First-principles data

Calculations on a Cd_Y center in rhombohedral YOF with DD-RSH-CAM yield a shortest Cd–O bond length, q = -5 of 2.63 Å and a displacement of Cd from the lattice site in charge state -5 of 0.61 Å.

With HSE06 hybrid DFT, we obtain for a Cd_Si center in hafnon (HfSiO₄) (remark: this charge state isn't settled) a shortest Cd–O bond length, q = +3 of 2.02 Å and a displacement of Cd from the lattice site in charge state +3 of 1.76 Å.